{"formula": "a free-standing (110) film of 8 cation layers cut from monoclinic (P21/c) ZrO2", "case": "with 3 HF taken up on each face per 39 Å² cell", "xc": "r²SCAN+rVV10", "remark": "the same calculation in HSE06 missed its lab check; sensitive to the arrangement of H; the k-mesh can miss a band edge", "ionisation potential from the bulk valence band maximum averaged over the two faces [eV]": 8.01}
{"formula": "substrate-free Hf0.5Zr0.5O2 film 4 cation layers thick, cut parallel to the (011) plane of the monoclinic P21/c crystal", "case": "Hf planes alternating with Zr planes, no capping or adsorbates", "xc": "HSE06 on r²SCAN+rVV10 geometries", "remark": "this method missed its lab check; the k-mesh can miss a band edge", "ionisation potential from the bulk valence band maximum averaged over the two faces [eV]": 7.01}
{"formula": "free-standing θ-Al2O3(001) slab (C2/m) with 6 cation layers", "case": "bare slab, Miller indices for a 11.8 × 2.9 × 5.6 Å cell", "xc": "HSE06 on r²SCAN+rVV10 geometries", "remark": "not checked against measurements; it may have no barrier to the lower form; only metastable; the k-mesh can miss a band edge", "IP (average of both sides) [eV]": 7.59, "electron affinity referenced to the mean vacuum level of the two surfaces [eV]": 3.32, "calculated E_gap (counting any surface states) [eV]": 4.3}
{"formula": "substrate-free HfO2 film 5 cation layers thick, cut parallel to the (-111) plane of the monoclinic P21/c crystal", "case": "bare slab subjected to a biaxial strain of -1.5%", "xc": "one-shot HSE06 on r²SCAN+rVV10 orbitals and geometries", "remark": "not checked against measurements; the k-mesh can miss a band edge", "IP (average of both sides) [eV]": 7.69, "electron affinity referenced to the mean vacuum level of the two surfaces [eV]": 2.27, "calculated E_gap (counting any surface states) [eV]": 5.4}
{"formula": "free-standing rutile (P42/mnm) GeO2(110) slab with 3 cation layers", "case": "clean slab", "xc": "one-shot HSE06 on r²SCAN+rVV10 orbitals and geometries", "remark": "this method missed its lab check; the k-mesh can miss a band edge", "ionisation potential from the bulk valence band maximum averaged over the two faces [eV]": 9.39}
{"formula": "unsupported (001) thin film of I41/amd anatase TiO2 with a thickness of 6 metal-atom layers", "case": "2×2 cell, with 1 × (O replaced by 2 F) on each face per 57 Å² cell", "xc": "r²SCAN+rVV10", "remark": "not checked against measurements; the k-mesh can miss a band edge", "IP (average of both sides) [eV]": 7.71, "electron affinity referenced to the mean vacuum level of the two surfaces [eV]": 5.39, "calculated E_gap (counting any surface states) [eV]": 2.3}
{"formula": "unsupported (111) thin film of fluorite-structured CeO2 (Fm-3m) with 5 cation layers", "case": "clean slab", "xc": "one-shot HSE06 on r²SCAN+rVV10 orbitals and geometries", "remark": "this method missed its lab check; the k-mesh can miss a band edge", "ionisation potential from the bulk valence band maximum averaged over the two faces [eV]": 7.21}
{"formula": "a free-standing (11-20) film of 5 cation layers cut from wurtzite (P63mc) ZnO", "case": "bare", "xc": "HSE06 on r²SCAN+rVV10 geometries", "remark": "this method missed its lab check; the k-mesh can miss a band edge", "ionisation potential from the bulk valence band maximum averaged over the two faces [eV]": 7.10}
{"formula": "free-standing (0001) film of 12 cation layers cut from layered hexagonal (P63/mmc) AlN", "case": "bare slab, Miller indices for a 3.3 × 3.3 × 4.1 Å cell", "xc": "r²SCAN+rVV10", "remark": "the same calculation in HSE06 missed its lab check; the k-mesh can miss a band edge", "ionisation potential from the bulk valence band maximum averaged over the two faces [eV]": 5.03}
{"formula": "(100)-cut slab of B1-GaN (Fm-3m) with 6 cationic layers and vacuum on both sides", "case": "clean slab", "xc": "r²SCAN+rVV10", "remark": "the same calculation in HSE06 missed its lab check; the k-mesh can miss a band edge", "ionisation potential from the bulk valence band maximum averaged over the two faces [eV]": 4.88}